Simulation summary

[TASK] Ir2Si [Pnma], Li substituting for Si, 1 in 8: density of states within about 0.4 eV of the Fermi energy = 0.415 states/eV per atom
[r2SCAN+SOC] Hf3TiC2N2 [P4/mmm], neutral Ti-on-Hf antisite (next to 2 C and 4 N), 32-atom cell: density of states within about 0.4 eV of the Fermi energy = 0.283 states/eV per atom